Simulation summary

TaNb2WO8 in Cmm2, (010) surface, 10.5 Å film / DFT (PBE) / density of states within about 0.2 eV of the Fermi energy 0.395 states/eV per atom
AuIn intermetallic in P4/mmm / DFT (PBEsol) / density of states within about 0.2 eV of the Fermi energy 0.274 states/eV per atom / ⟨vF⟩ 12.57 10⁵ m/s
Si2CGe in P-4m2 / r2SCAN meta-GGA / density of states within about 0.2 eV of the Fermi energy 0.061 states/eV per atom
Ta2TiC3 (tantalum titanium carbide) in P-3m1, (10-10)-oriented surface, 8.1-Å-thick slab / DFT (PBEsol) / density of states within about 0.2 eV of the Fermi energy 0.383 states/eV per atom
PdAu intermetallic, (001) surface slab, film thickness ~12 Å, {111}-oriented with respect to the parent cubic axes / DFT-LDA (remark: doubtful) / density of states within about 0.2 eV of the Fermi energy 0.793 states/eV per atom
TaWMo intermetallic in I4mm / DFT (PBEsol) / density of states within about 0.2 eV of the Fermi energy 0.378 states/eV per atom / ⟨vF⟩ 8.218 10⁵ m/s
Nb5CN4 (110) surface in I4/m, 9.9-Å-thick slab / DFT (PBEsol) / density of states within about 0.2 eV of the Fermi energy 0.435 states/eV per atom
MoRuSi (molybdenum ruthenium silicide) in F-43m, (110)-oriented surface, 10.2-Å-thick slab / r2SCAN meta-GGA / density of states within about 0.2 eV of the Fermi energy 0.553 states/eV per atom
RuNi3 intermetallic in Pmmn, (100)-oriented surface, 8.2-Å-thick slab / DFT (PBEsol) / density of states within about 0.2 eV of the Fermi energy 1.716 states/eV per atom
TiTaO4 (titanium tantalum oxide) in I41md, (110)-oriented surface, 7.1-Å-thick slab / r2SCAN meta-GGA (remark: doubtful) / density of states within about 0.2 eV of the Fermi energy 0.164 states/eV per atom / spin polarisation in the vicinity of the Fermi level 69.96 %
CoNi intermetallic in R-3m, (11-20)-oriented surface, 7.3-Å-thick slab / DFT (PBEsol) / density of states within about 0.2 eV of the Fermi energy 1.327 states/eV per atom / largest local magnetic moment (spin contribution) 1.905 μB
TiPtNiAl3 intermetallic in Amm2, (010)-oriented surface, 5.8-Å-thick slab / DFT (PBEsol) / density of states within about 0.2 eV of the Fermi energy 0.622 states/eV per atom
Pt3NiSi4 (platinum nickel silicide) in P21/m, (010)-oriented surface, 8.8-Å-thick slab / r2SCAN meta-GGA / density of states within about 0.2 eV of the Fermi energy 0.337 states/eV per atom
FeB, (001) film, about 8 Å thick / revPBE / density of states within about 0.2 eV of the Fermi energy 0.626 states/eV per atom / spin polarisation in the vicinity of the Fermi level -36.87 % / largest local magnetic moment (spin contribution) 1.877 μB
TaW2 intermetallic in Fmmm, (001)-oriented surface, 13.5-Å-thick slab / rev-vdW-DF2 / density of states within about 0.2 eV of the Fermi energy 0.607 states/eV per atom
FeBiI (iron bismuth iodide) in Pmn21 / DFT (PBEsol) (remark: doubtful) / density of states within about 0.2 eV of the Fermi energy 0.726 states/eV per atom
WSiGe (010) surface in Pmmn, 4.0-Å-thick slab / DFT-LDA / density of states within about 0.2 eV of the Fermi energy 1.159 states/eV per atom
WMo2 intermetallic in I4/mmm, (110)-oriented surface, 6.7-Å-thick slab / DFT (PBEsol) / density of states within about 0.2 eV of the Fermi energy 1.010 states/eV per atom
TaMo in Cmmm, (100) surface, 11.2 Å film / DFT (PBEsol) / density of states within about 0.2 eV of the Fermi energy 1.166 states/eV per atom
Ru in Fm-3m, (111) surface, 13.0 Å film / MS2 / density of states within about 0.2 eV of the Fermi energy 1.234 states/eV per atom
TiPdGe (titanium palladium germanide) in P-62m, (10-10)-oriented surface, 18.9-Å-thick slab / DFT (PBE) / density of states within about 0.2 eV of the Fermi energy 0.505 states/eV per atom
tetragonal MoSi2 (110) surface, 9.1-Å-thick slab / DFT (PBE) / density of states within about 0.2 eV of the Fermi energy 0.446 states/eV per atom
3R-CaSi2 in R-3m / DFT (PBEsol) / density of states within about 0.2 eV of the Fermi energy 0.287 states/eV per atom / ⟨vF⟩ 4.043 10⁵ m/s
PdNiGe (palladium nickel germanide) in P4/nmm, (001)-oriented surface, 6.2-Å-thick slab / r2SCAN meta-GGA (remark: doubtful) / density of states within about 0.2 eV of the Fermi energy 0.066 states/eV per atom